1. Hf (space group P63/mmc), interstitial O, most stable site, O next to 6 Hf, O taken from H2O with release of H2: r2SCAN meta-GGA (remark: this method missed its lab check on heats of solution) dissolution energy neglecting zero-point vibrations -3.51 eV, solution energy E_sol including zero-point energy -3.74 eV
2. AlTiN2 (space group I41/amd), O trapped at a vacancy of N, O next to 3 Al and 3 Ti, including the vacancy's formation, O taken from H2O with release of H2, removed N referred to the pure element: RPBE on rescaled r2SCAN geometries (remark: not checked against measurements) dissolution energy neglecting zero-point vibrations 0.60 eV, solution energy including r2SCAN zero-point energy 0.39 eV
3. Al2Pt (space group Fm-3m), N interstitial, most stable position, N coordination: 4 Al + 1 Pt, N precursor: NH3, by-product: H2: RPBE on rescaled r2SCAN geometries (remark: not checked against measurements; a lower, broken-up form of the interstitial isn't counted) dissolution energy neglecting zero-point vibrations 2.39 eV, solution energy including r2SCAN zero-point energy 1.97 eV
4. added V atom in a-Ti37Al27C36, optimized from starting points in the largest free-volume pockets, avg. over sites: PBEsol on r2SCAN geometries (remark: not checked against measurements; a learned potential made the glass; the glass settled further at some sites) formation energy in the V-rich limit (bulk V reference) 0.17 eV
5. In atom inserted into amorphous Al3O3N, in charge state +1, E_F = (E_VBM + E_CBM)/2, averaged over the most favourable site per cell: DD-PBE0 on r2SCAN geometries (remark: not checked against measurements; a learned potential made the glass) solution energy referenced to the isolated In atom -0.67 eV
6. TaN (space group P-6m2), Ta-site Co, chemical-potential range limited by precipitation of the pure elements or by vacancies forming spontaneously, without other compounds as competing phases: RPBE on r2SCAN geometries (remark: not checked against measurements) dissolution energy of Co from bulk Co (Ta-rich) 3.16 eV, dissolution energy of Co from bulk Co (N-rich) 1.27 eV
7. rhodium interstitial in hydrogenated silicon nitride glass (SiN:H), 20 at.% hydrogen, in charge state +3, E_F = (E_VBM + E_CBM)/2, averaged over the most favourable site per cell: r2SCAN+rVV10 on r2SCAN geometries (remark: not checked against measurements; the glass is a bond-switching model; the glass settled further in some cells; the guest binds to a flaw of the glass in some cells) formation energy in the Rh-rich limit (bulk Rh reference) 6.35 eV, solution energy referenced to the isolated Rh atom 0.56 eV
8. TiC (space group Fm-3m), Ti-site Au, chemical-potential range limited by precipitation of the pure elements or by vacancies forming spontaneously, without other compounds as competing phases: PBEsol on r2SCAN geometries (remark: not checked against measurements) dissolution energy of Au from bulk Au (Ti-rich) 5.72 eV, dissolution energy of Au from bulk Au (C-rich) 5.05 eV
9. SiN:H (amorphous, H content 20 at.%, model Si44N62H26), one HF molecule, lowest-energy interstitial site of one cell, centre 2.15 Å from the nearest pristine host atom, shortest contact with the host H···N 1.58 Å: PBE0-D3(BJ) on r2SCAN+rVV10 geometries (remark: not checked against measurements; the glass is a bond-switching model; for the intact gas, which may also react with the glass) energy of solution from the gas phase (negative if energetically favourable) -0.85 eV
10. La atom inserted into amorphous Ta2O5, in charge state +3, E_F = (E_VBM + E_CBM)/2, averaged over the most favourable site per cell: PBEsol on r2SCAN geometries (remark: not checked against measurements; a learned potential made the glass; the glass settled further in some cells) formation energy in the La-rich limit (bulk La reference) -7.22 eV, solution energy referenced to the isolated La atom -11.96 eV
11. Al atom inserted into amorphous Pd80Si20, optimized from starting points in the largest free-volume pockets, avg. over sites: RPBE on r2SCAN geometries (remark: not checked against measurements; a learned potential made the glass) formation energy in the Al-rich limit (bulk Al reference) -1.37 eV
12. TiSi (space group Pnma), C trapped at a vacancy of Ti, 2 Si and 3 Ti around C, counting the energy to form the vacancy, diamond as the C source, removed Ti placed in a pure Ti reservoir: r2SCAN meta-GGA (remark: not checked against measurements) dissolution energy neglecting zero-point vibrations 4.57 eV
13. porous organosilicate glass (SiCOH) with a CH3:Si ratio of 2:3 (Si27C18O45H54 model), one Ne atom, lowest-energy interstitial site of one cell, centre 3 Å from the nearest pristine host atom, shortest contact with the host Ne···H 2.99 Å: PBE0-D3(BJ) on r2SCAN+rVV10 geometries (remark: not checked against measurements; the glass is a bond-switching model) energy of solution from the gas phase (negative if energetically favourable) -0.07 eV
14. W (space group Pm-3n), Cu on a lattice site, most stable of the symmetry-inequivalent sites: optB86b-vdW on r2SCAN geometries (remark: not checked against measurements) Cu defect formation energy (reference: elemental bulk Cu) 1.13 eV
15. Al2Cu (space group I4/mcm), Cu-site Ir: PBEsol on r2SCAN geometries (remark: not checked against measurements) solution energy of Ir relative to bulk Ir and bulk Cu -1.45 eV
16. amorphous SiO2 of low density, one CH4 molecule, at one cell's lowest site, centred 3.2 Å from the nearest atom of the undisturbed glass, closest contact H to O 2.68 Å: r2SCAN+rVV10 (remark: not checked against measurements; the glass is a bond-switching model) energy of solution from the gas phase (negative if energetically favourable) -0.30 eV, zero-point correction to the dissolution energy 0.05 eV